Crystal; Space group; System; Functional; Remark; Result
InGeCrF6; P3; -; TM; -; "directional harmonic mean hole mass ⟨1/m_h*⟩⁻¹ 3.918 m_0; maximum spin magnetic moment on a single atom 2.807 Bohr magnetons"
Mo₃Ni; Pm3̄n, no. 223; -; SOGGA; -; "electronic density of states near the Fermi level (within about 0.2 eV) 1.036 states/eV per atom; arithmetic mean of the Voigt and Reuss shear moduli 121.2 GPa; E_VRH 317.3 GPa; elastic stiffness coefficient c11 528.1 GPa; elastic stiffness coefficient c12 151.1 GPa; elastic stiffness coefficient c44 89.49 GPa"
Cu₇Al; Fm3̄m, no. 225; -; r²SCAN; -; "ρ 8.312 g cm⁻³; nearest-neighbor distance averaged over all atoms 2.554 Å; lattice parameter a 7.224 Å; average distance from the Cu site to its 12 nearest neighbors 2.554 Å"
Sr2Ge; Fm-3m; -; PET-OMAD-S (machine-learned potential); -; "arithmetic mean of the Voigt and Reuss shear moduli 12.26 GPa; E_VRH 31.41 GPa; elastic stiffness coefficient c11 53.62 GPa; elastic stiffness coefficient c12 9.07 GPa; elastic stiffness coefficient c44 8.03 GPa; Poisson's ratio (Hill) 0.281"
HfPt₇; Fm3̄m, no. 225; -; SCAN; -; electronic density of states near the Fermi level (within about 0.2 eV) 0.923 states/eV per atom
beta-TeO₃; -; -1.2% (0001) biaxial strain; DFT-LDA; -; calculated smallest valence-to-conduction band gap at the same k-point 1.299 eV
Cs₂PtP₂; Cmcm, no. 63; -; DFT-LDA; -; B_0 27 GPa
Sc₂OSeF₂; R3̄m, no. 166; -; SevenNet-l3i5 (machine-learned potential); -; formation energy -3.1 eV/atom
LaRhNi; Imma, no. 74; -; r²SCAN; -; volume 17 Å³/atom
Ca₂MgAu; Cmmm, no. 65; -; r²SCAN; -; electronic density of states near the Fermi level (within about 0.4 eV) 0.679 states/eV per atom
In5As4Sb; Imm2; -; GGA-PBEsol; -; formation energy -0.2 eV/atom
Ti₃N₄; R3̄m, no. 166; -; r²SCAN; doubtful; minimum optical phonon frequency ω_min at the Γ point (imaginary modes negative) -122.5 cm-1
rhombohedral Al4C3; R-3m; +1% uniaxial strain along [11-20]; WC; -; calculated smallest valence-to-conduction band gap at the same k-point 1.931 eV
Y₃Zn; P4/mmm, no. 123; -; MS-B86bl; -; electronic density of states near the Fermi level (within about 0.4 eV) 1.261 states/eV per atom
NaLa₂CsTe₄; P2/m, no. 10; -; GGA-PBEsol; -; "directional harmonic mean hole mass ⟨1/m_h*⟩⁻¹ 0.457 m_0; arithmetic mean of the Voigt and Reuss shear moduli 13.37 GPa; E_VRH 34.40 GPa; Poisson's ratio (Hill) 0.287; longitudinal wave velocity of the polycrystalline aggregate 2.973 km s⁻¹"
BaCa₃Zn₂; P4mm, no. 99; -; BLYP; -; "elastic stiffness coefficient c33 38.37 GPa; elastic stiffness coefficient c44 15.21 GPa; Poisson's ratio (Hill) 0.278; longitudinal wave velocity of the polycrystalline aggregate 3.768 km s⁻¹; S-wave velocity of the polycrystalline material 2.091 km s⁻¹; Debye temperature (elastic) 216.3 K"